DFT results

compound	symmetry	functional	result
La4Ni3Al16	P4/mmm	r²SCAN	plasma frequency 2.86 eV; rms Fermi velocity 4.59 ×10⁵ m/s; resistivity times mean free path 30.1 ×10⁻¹⁶ Ω m²; lowest plasma frequency 1.80 eV; highest plasma frequency 3.27 eV; resistivity times mean free path along best axis 23.6 ×10⁻¹⁶ Ω m²
Fr4PtO4	I4/m	r2SCAN+rVV10	plasma frequency 1.17 eV; rms Fermi velocity 1.97 ×10⁵ m/s; resistivity times mean free path 70.9 ×10⁻¹⁶ Ω m²; lowest plasma frequency 0.45 eV; highest plasma frequency 1.92 eV; resistivity times mean free path along best axis 26.3 ×10⁻¹⁶ Ω m²
ZrAgZn	C2/m	r²SCAN	plasma frequency 3.66 eV; rms Fermi velocity 4.01 ×10⁵ m/s; resistivity times mean free path 16.0 ×10⁻¹⁶ Ω m²; lowest plasma frequency 3.29 eV; highest plasma frequency 3.96 eV; resistivity times mean free path along best axis 13.9 ×10⁻¹⁶ Ω m²
Cs2RbAg2F7	I4/mmm	r²SCAN	plasma frequency 2.20 eV; rms Fermi velocity 4.06 ×10⁵ m/s; resistivity times mean free path 41.7 ×10⁻¹⁶ Ω m²; lowest plasma frequency 0.06 eV; highest plasma frequency 2.69 eV; resistivity times mean free path along best axis 27.8 ×10⁻¹⁶ Ω m²
NbPdPt2	Pmmn	r²SCAN	plasma frequency 4.13 eV; rms Fermi velocity 4.72 ×10⁵ m/s; resistivity times mean free path 15.0 ×10⁻¹⁶ Ω m²; lowest plasma frequency 2.94 eV; highest plasma frequency 4.87 eV; resistivity times mean free path along best axis 11.1 ×10⁻¹⁶ Ω m²
Co3P2	P-4m2	r²SCAN	plasma frequency 2.87 eV; rms Fermi velocity 2.34 ×10⁵ m/s; resistivity times mean free path 15.1 ×10⁻¹⁶ Ω m²; lowest plasma frequency 2.65 eV; highest plasma frequency 3.27 eV; resistivity times mean free path along best axis 13.6 ×10⁻¹⁶ Ω m²
LaAgCd	P-6m2	r²SCAN	plasma frequency 3.99 eV; rms Fermi velocity 5.33 ×10⁵ m/s; resistivity times mean free path 18.7 ×10⁻¹⁶ Ω m²; lowest plasma frequency 3.51 eV; highest plasma frequency 4.21 eV; resistivity times mean free path along best axis 18.2 ×10⁻¹⁶ Ω m²
ScPdZnAl	F-43m	r²SCAN	plasma frequency 4.87 eV; rms Fermi velocity 6.16 ×10⁵ m/s; resistivity times mean free path 13.3 ×10⁻¹⁶ Ω m²